## Sn2La9Mg (P4/mmm, #123), neutral lanthanum interstitial, 24-atom host supercell
r²SCAN-L results
density of states within about 0.4 eV of the Fermi level: 1.173 states/eV per atom